Computed values

When Mn incorporated on the Hf sublattice (Mn(Hf)) in hafnon (HfSiO4) (charge -1, spin 2, about C2v symmetry, nucleus: O with 1 Si at 1.64 Å, 1 Mn at 1.97 Å and 1 Hf at 2.28 Å, 1.97 Å from the atom with the most spin, mean of 2 alike) is calculated with HSE06, the isotropic ¹⁷O hyperfine coupling a is 4.22 MHz, the axial ¹⁷O hyperfine coupling b (A∥ = a + 2b) is 1.32 MHz, the net spin on the atom (in its Voronoi cell) is -0.009 electrons, the net s spin on the atom (in its PAW sphere) is -0.003 electrons and the net p spin on the atom (in its PAW sphere) is -0.021 electrons.